Compound	Symmetry	Case	Theory	Remark	Result
tetragonal Os2Al3	No. 139	complex of one Al atom on an Os site and one Os vacancy	DFT-PBEsol	the same calculation in r2SCAN missed its lab check on diffusion in compounds; uses lower magnetic states in which it wasn't relaxed	activation energy for migration within the ab plane 2.14 eV; basal-plane diffusion activation energy Q, E_f + E_m, stoichiometric composition at 300 °C 5.05 eV; diffusion barrier within the basal plane with the lowest metastable state along the pathway as the energy zero 1.96 eV
zinc blende gallium phosphide	-	F hopping between interstitial positions, path: the lowest for long-range travel, charge -1	hybrid DFT (HSE06)	not checked against measurements	E_m 1.09 eV; volume of migration, defined as +∂E_m/∂p 0.3 Å^3; biaxial strain sensitivity of the activation energy for migration, (001) plane, tension positive -2 meV/%; (∂E_m/∂ε)_min over orientations, uniaxial stress along [110], tension positive -33 meV/%; largest (most positive) strain coefficient of the migration energy among orientations, under uniaxial tension along [110] 31 meV/%